GeSb2Se2Te2 (R3m); DFT-LDA; average volume per atom: 27.1 Å^3/atom
Sn2Ge3Si3 (P3m1); MACE-MPA-0 (machine-learned potential); ΔH_f: 0.08 eV per atom
ZB InP; GFN1-xTB (tight binding); shear modulus (VRH average): 25.97 GPa; Hill-averaged Young's modulus: 69.11 GPa; single-crystal elastic constant C11: 91.39 GPa; single-crystal elastic constant C12: 56.35 GPa; single-crystal elastic constant C44: 33.80 GPa; VRH Poisson's ratio: 0.331 [lab value: shear modulus = 34 GPa, Young's modulus = 86 GPa, C11 = 102 GPa (cubic, single crystal, 298 K), C12 = 57.6 GPa (cubic ZnS structure), C44 = 45.5 GPa, Poisson's ratio = 0.36]
TiO2 (P42/nmc); GGA-PBE; electron band mass: 0.78 m_e [lab value: TiO2 (anatase, I41/amd): electron mass = 1 m_e (single crystal)]
InGaSbAs (P3m1); DFT-LDA; ΔH_f: -0.09 eV per atom
SnGe3 (P-6m2), biaxial ε_∥ = -1%, (0001) plane; GFN1-xTB (tight binding); total energy per atom referenced to zero strain: 1.862 meV atom⁻¹; mean in-plane normal stress in the tension-positive convention: -1.076 GPa
ilmenite NaSbO3 (R-3), biaxial ε_∥ = +1%, (0001) plane; DFT-LDA; electron band mass: 0.37 m_e
BaSrZrTiO6 (Pmmm); WC; ΔH_f: -3.44 eV per atom
MgInAlO4 (R3m); GGA-PBE; electron band mass: 0.31 m_e
FeZnO2 (P4mm); r²SCAN+rVV10 (remark: doubtful: it relaxed to a cell whose proportions differ from the given one's by over 8%); net spin moment: 0.99 μB per atom
ZnMnTe2 (Cm), using the CdMnTe2 cell parameters; GGA-PBEsol; average nearest-neighbor distance ⟨d_NN⟩: 2.713 Å; mean distance between the zinc site and the 4 closest atoms: 2.722 Å
Mo2Te3S, two-dimensional crystal, in-plane strain: +4.8%, biaxial; SevenNet-0 (machine-learned potential); wavenumber of the lowest-lying optical phonon at the Brillouin zone centre (negative if imaginary): 58.58 cm^-1
InGa2As3 (I-4m2), biaxial ε_∥ = +0.8%, (001) plane; RPBE; wavenumber of the lowest-lying optical phonon at the Brillouin zone centre (negative if imaginary): 58.19 cm^-1
CoSe (P6_3/mmc), at 4 gigapascals; GGA-PBEsol; volume strain ε_V: -2.377 %
Cu2ZnHfSe4 (I-4), ε_[001] = -2%, uniaxial; GGA-PBEsol; total energy per atom referenced to zero strain: 1.001 meV atom⁻¹; axial stress under uniaxial loading (tensile positive): -0.685 GPa
Ni3NF12 (Im-3m); PBE+U; average volume per atom: 13.7 Å^3/atom